First-principles data

## CrB-type HfAl [Cmcm]
r2SCAN+SOC + Boltzmann transport results
remark: the same calculation in r2SCAN missed its lab check
electrical resistivity due to phonon scattering at 673 K, current along a: 33.6 μΩ-cm
phonon-limited electrical resistivity along b at 673 K: 97.7 μΩ-cm
electron-phonon resistivity at 673 K along [001]: 84.8 μΩ-cm
phonon-limited electrical resistivity at 673 K, averaged over directions: 57.9 μΩ-cm

## amorphous SiO2 with 4.1 OH per nm², reaction O-H* + WF6 → O-WF5* + HF at a full inhibitor layer of acetic acid (bound by AcOH + OH* → C2H3O2* + H2O; 3.4 per nm²), less one molecule per cell,, 1.45 nm² cell, gas at 10 Pa
transition-state theory on rev-vdW-DF2//r2SCAN+rVV10 results
remark: not checked against measurements; one patch of a glass that a learned potential made; the slab has a lower form; with estimated vibrations
base-10 logarithm of the per-site net rate in s⁻¹ at 250 °C, assuming no competing reactions: -5.9
base-10 logarithm of the per-site net rate in s⁻¹ at 400 °C, assuming no competing reactions: -4.5
base-10 logarithm of the per-site net rate in s⁻¹ at 550 °C, assuming no competing reactions: -3.6

## gas-phase ion-pair formation e⁻ + PCl2(NHtBu) → PCl(NHtBu)⁺ + Cl⁻ + e⁻
ωB97M-V//ωB97X-D3(BJ) results
remark: not checked against measurements
0 K thermochemical threshold energy: 6.43 eV

## oxygen vacancy occupied by two hydrogen atoms in low-density amorphous InGaZnO₄ (5.24 g/cm³), electron chemical potential at the CBM, 8 sampled sites that can bind excess electrons
HSE results
remark: a learned potential made the glass; not checked against measurements
fraction of sites where charge state +2 has the lowest formation energy: 88 %
fraction of sites where charge state +1 has the lowest formation energy: 12 %

## hexagonal boron nitride, Rh substituting for B (Rh_B)
G0W0@r2SCAN + r2SCAN+rVV10 relaxation energies results
remark: less sure for a partly filled d or f shell; the host's gap may be too narrow; not converged with the cell's size; not checked against measurements
transition level ε(+1/0) measured from the VBM: 1.69 eV
transition level ε(0/-1) measured from the VBM: 4.02 eV
transition level ε(-1/-2) measured from the VBM: 5.17 eV

## gas-phase reaction SnF4(SMe2) → SnF4 + Me2S
PBE0-D3(BJ) results
remark: not checked against measurements
BDE at 298 K: 97.1 kJ/mol
entropy of reaction at 298 K and 1 bar: 150 J/(mol K)

## amorphous Ta₂O₅ sandwiched between TiN(001) electrodes with 5.2 additional O atoms/nm², model's 2 Ta atoms bonded to six O and one N in the amorphous Ta2O5 in a stack
PBEsol on r2SCAN geometries results
remark: atoms' shifts narrowly missed their lab check; one small model of the interface; the shift's zero is unsure by a few tenths of an eV
average initial-state Ta 4f binding energy minus the mean value in the amorphous Ta₂O₅ layer 3–5.5 Å from the metal: 0.19 eV
min. initial-state Ta 4f BE shift vs. the mean BE in a-Ta₂O₅, 3–5.5 Å from the metal: 0.08 eV
highest initial-state Ta 4f chemical shift referenced to the mean peak position in amorphous Ta₂O₅ between 3 and 5.5 Å from the metal: 0.29 eV

## gas-phase reaction Ru(C2H5)Cp(CO)2 + B(OH)(OSiH3)2 → Ru(OB(OSiH3)2)Cp(CO)2 + C2H6, second reactant: a molecular model of boron's hydroxyl; surface modeled: silica
ωB97X-D3(BJ) results
entropy of the singlet transition state for step 2 of 2 relative to the separated reactants at 298 K and 1 bar: -178.3 J/(mol K)
zero-point energy contribution to the transition-state enthalpy relative to the separated reactants (singlet pathway, step 2 of 2): -3.2 kJ/mol